| crystal | symmetry | case | functional | remark | result |
|---|---|---|---|---|---|
| InP (110) surface, otherwise clean | - | reaction SH* → S* + H* (decomposition of an adsorbed fragment; the group's H moves to a surface P atom that is three or more bonds from its site, and its S atom bonds to a surface In atom that is two bonds from its site) at two bonded surface atoms (In-SH and P-H), cell cross-section 1.47 nm² parallel to the surface | r²SCAN+rVV10 | this method missed its lab check on barriers | forward barrier from the beginning of the reaction path 0.56 eV; activation energy of the reverse reaction starting from an intermediate 0.06 eV |
| a-InGaZnO (In:Ga:Zn = 5:1:3) | - | Ga atom (neighbours O at 1.79, 1.87, 1.87 and 1.94 Å; nearest metal Ga at 3.05 Å), pristine, quenched model 5 | LAK ΔSCF on r²SCAN geometries | not checked against measurements; a learned potential made the glass | Ga 2p core-level binding energy shift relative to the Ga average in the defect-free film 0.14 eV |
| one H atom on free-standing monolayer 1H-MoS2 with O in place of one S of the upper face | - | - | rev-vdW-DF2 on r²SCAN+rVV10 geometries | r2SCAN+rVV10 missed the one such barrier measured; the atom probably desorbs more easily than it passes; partly strain, at r2SCAN+rVV10's lattice constant | translocation barrier from the upper-side landing site 1.38 eV; ΔE‡ for passage from below, landing-site reference 0.93 eV |
| rutile (TiO2) | - | Ni substitutional on Ti, charge -2, spin 1, about D2h symmetry, nucleus: Ti with 6 O at 1.87 to 2.00 Å, 3.54 Å from the atom with the most spin, mean of 4 alike | r²SCAN on HSE06 geometries | not checked against measurements | e²qQ/h of ⁴⁷Ti -22.8 MHz |
| clean monoclinic ZrO2(-111) surface | - | N atom (bonded to 2 C and Si) of intact adsorbed SiH2(NEt2)2, coverage = 0.75/nm2 | HSE06 ΔSCF on r²SCAN+rVV10 geometries | its lab check passed, but had no case like this | N 1s binding energy (referenced to the vacuum level of the adsorbate-free surface, calibrated to one measured line) 403.10 eV |
| V-doped Ge (Fd-3m, 3.4×10²⁰ cm⁻³, 0.781 at.% substitutional V) | - | periodic dopants in charge state q = 0, undoped lattice parameters from r2SCAN, w/o SOC, CB edge taken as Ec(L) | r2SCAN | not checked against measurements | change in energy on doping of the lowest minority-spin level arising from the splitting of the conduction band edge 0.033 eV; spectral weight of the lowest level of the split conduction band edge (minority spin) 72 %; doping-induced energy shift of the second-lowest CBM sublevel, minority spin 0.126 eV; spectral weight of the next-to-lowest minority-spin level formed by the splitting of the bottom of the conduction band 16 % |
| CH3CH* dissociating to CH2CH* + H* on Al/Cu-terminated η2-CuAl(001) (b < c < a) | - | - | r²SCAN+rVV10//rev-vdW-DF2 | not checked against measurements | ΔrE for separately adsorbed species 0.55 eV |
| CH3CH(CH3)OH* → CH3CH(CH2)OH* + H* on Mo(110) already carrying 8.0 × 10¹⁴ Cl adatoms/cm² | - | 1.12 nm² of surface per periodic cell | harmonic transition-state theory on r²SCAN+rVV10//rev-vdW-DF2 | the same calculation in rev-vdW-DF2 missed its lab check on clean surfaces' barriers; the layer rearranges into a higher form than its reference, and a lower one may exist; the barrier may be too high, as the path starts above the reactants' lowest state; may be too fast, as any rise to the separated fragments isn't counted | log10 k_fwd (s⁻¹) at 200 °C -2.5; log10 k_fwd (s⁻¹) at 300 °C 0.1; log10 k_fwd (s⁻¹) at 400 °C 1.9 |
| Cu | #225 | K at a substitutional site | optB86b-vdW on r²SCAN geometries | not checked against measurements | dissolution energy of K, referenced to bulk K 3.76 eV |
| bare W(110) | - | ordered monolayer of the thiol C6HF5S (R-SH → RS* + ½ H2, R = pentafluorophenyl), 3.54 molecules per nm², 2 per cell | optB88-vdW on rev-vdW-DF2 geometries | not checked against measurements; a packing with broken molecules is lower, so the layer may not last | reaction energy per molecule relative to the uncoated surface and gas-phase molecules (negative = favorable) -2.71 eV |
| intermediate in the gas-phase exchange of ligands between AlF3 and SnCl4 to give AlClF2 and SnCl3F | - | singlet state, after bond formation but before bond cleavage | r²SCAN-D4//ωB97X-D3(BJ) | not checked against measurements | relative enthalpy ΔH at 298 K (isolated reactants taken as zero) -77.3 kJ/mol |
| amorphous In-Zn mixed oxide with a molar In-to-Zn ratio of 5:1 | - | O atom (bonded to 3 In; to 4 In without the defect; 3.02 Å from the defect) at an O vacancy holding one H (charge -1; as H on metal; the missing O was bonded to 3 In; nearest metals In at 1.9 Å, In at 2.0 Å, In at 3.4 Å, In at 3.5 Å and Zn at 3.5 Å) | r2SCAN | such values missed their lab check; a learned potential made the glass; it may ionize in a larger cell; metals trap two of the electrons, and in HSE06 such forms are almost never as stable as charge +1 | ¹⁷O quadrupolar coupling constant C_Q 5.02 MHz; EFG asymmetry parameter η 0.52 |
| the reaction CH2CHC* → CHCHC* + H* on Ir(100) | - | - | r²SCAN+rVV10//rev-vdW-DF2 | not checked against measurements | ΔrE for separately adsorbed species -0.26 eV |
| 4H-SiC | - | P substitutional on Si adjacent to a Be substitutional on Si, 4H host, defect with charge -1 and Cs point-group symmetry | PBEsol at r²SCAN's lattice | - | interatomic distance d_P–C from the defect P, averaged over 3 adjacent C atoms 1.807 Å |
| adsorbed In monomer on the p(2×2) buckled-dimer phase of clean Si(100) | - | - | PBEsol | the same calculation in r2SCAN+rVV10 missed its lab check on metal adatoms | adsorption energy relative to the free atom (negative = bound) -2.889 eV |
| rocksalt PbSe | #225 | Na substitutional on Pb, under the most favourable growth conditions for the dopant, Δμ_Na = -1.78 eV and Δμ_Pb = -1.14 eV relative to the elemental phases | r²SCAN+rVV10 with HSE06 band edges | not checked against measurements | E_form at the VBM (q = -1) -0.13 eV; defect formation enthalpy with the Fermi energy at midgap -0.49 eV |